Computed values

CsBi₂CuS₄ (space group Cmc2₁, orthorhombic) by r²SCAN → ΔE_f -0.7 eV atom⁻¹
LiIrSn₂ (space group Cmcm, orthorhombic) by r²SCAN → ΔE_f -0.3 eV atom⁻¹
PZT 20/80 (space group Cmm2, orthorhombic) by r2SCAN+U → ΔE_f -2.6 eV atom⁻¹
chalcopyrite zinc silicon diphosphide by r²SCAN → ΔE_f -0.4 eV atom⁻¹; vs lab value: formation enthalpy = -123.9 kJ/mol
RbLi₃Se₂ (space group C2/m, monoclinic) by r2SCAN+rVV10 → ΔE_f -1.4 eV atom⁻¹
Pt2S3 (space group Pmmn) by r2SCAN+rVV10 → ΔE_f -0.2 eV atom⁻¹
Li₂TiN₂ (space group P3̄m1, trigonal) by r²SCAN → ΔE_f -1.2 eV atom⁻¹
SiAs4Se8 (space group P1) by r2SCAN+rVV10 → ΔE_f -0.2 eV atom⁻¹
BaPdGe₃ (space group I4mm, tetragonal) by r2SCAN+rVV10 → ΔE_f -0.6 eV atom⁻¹
Tb₂PtCu (space group Pmc2₁, orthorhombic) by r²SCAN → ΔE_f -0.9 eV atom⁻¹
GdPtSn (space group P6̄2m, hexagonal) by r²SCAN → ΔE_f -1.1 eV atom⁻¹
potassium monophosphide (space group P2₁2₁2₁, orthorhombic) by r2SCAN+rVV10 → ΔE_f -0.6 eV atom⁻¹
CePt2In6Sn (space group I4/mmm) by r2SCAN+rVV10 → ΔE_f -0.6 eV atom⁻¹
Ba₆RhPt₂ (space group Pnnm, orthorhombic) by r²SCAN → ΔE_f -0.5 eV atom⁻¹
CaSmGa (space group P6₃/mmc, hexagonal) by r²SCAN → ΔE_f -0.5 eV atom⁻¹
zeta-dimanganese nitride by r²SCAN → ΔE_f -0.5 eV atom⁻¹
potassium metaantimonate (space group R3̄, rhombohedral) by r2SCAN+rVV10 → ΔE_f -1.8 eV atom⁻¹
Ne₆₃F (space group Fm3̄m, cubic) by rev-vdW-DF2 → ΔE_f 0.0 eV atom⁻¹
PrNiSb (space group P6₃/mmc, hexagonal) by r²SCAN → ΔE_f -0.9 eV atom⁻¹
Ca₃LaMn₂O₈ (space group Amm2, orthorhombic) by r²SCAN → ΔE_f -2.9 eV atom⁻¹
CdSbO2F (space group P21/c) by HSEsol → ΔE_f -1.6 eV atom⁻¹
Hg(C₅H₃N₆)₂·2H₂O (space group P2₁/c, monoclinic) by r2SCAN+rVV10 → ΔE_f 0.0 eV atom⁻¹
AgRhTe₄ (space group P2/m, monoclinic) by r2SCAN+rVV10 → ΔE_f -0.2 eV atom⁻¹
Sc3SbS (space group C2/c) by r2SCAN+rVV10 → ΔE_f -1.3 eV atom⁻¹
Cu₂MoBr₆ (space group R3̄, rhombohedral) by r2SCAN+D4 → ΔE_f -0.5 eV atom⁻¹
AgCuTiTe₃ (space group C2/m, monoclinic) by HSE06 → ΔE_f -0.5 eV atom⁻¹
Hf₂Pd (space group I4/mmm, tetragonal) by r²SCAN → ΔE_f -0.5 eV atom⁻¹
ScZr₂N₂ (space group Immm, orthorhombic) by r²SCAN → ΔE_f -1.6 eV atom⁻¹
ZrTi₇Sn₁₆O₃₂ (space group I222, orthorhombic) by r2SCANh → ΔE_f -2.2 eV atom⁻¹
IrMo₇Se₁₆ (space group P1, triclinic) by r2SCAN+rVV10 → ΔE_f -0.6 eV atom⁻¹
Nb₅P₄ (space group I4/m, tetragonal) by r²SCAN → ΔE_f -0.9 eV atom⁻¹
Pb₉Zr₄Ti₃O₂₄ (space group I4mm, tetragonal), no spin by r2SCANh → ΔE_f -2.4 eV atom⁻¹